DFT results

Q: What does r2SCAN ΔSCF on r2SCAN+rVV10 geometries give for a C atom (in C2H4O; bonded to H, O and C, and to O of the surface) of reacted MeCHO (turned into C2H5O2 (with OH from the slab, on Si)) on (101)-oriented α-cristobalite SiO2 with a single-silanol surface concentration of 4.9 × 10¹⁴ cm⁻² (adsorption density 0.61 nm⁻²) (remark: its lab check passed, but had no case like this; other products may be lower)?
A: The BE(C 1s) relative to E_vac of the surface prior to adsorption (single-line experimental calibration) is 293.89 eV.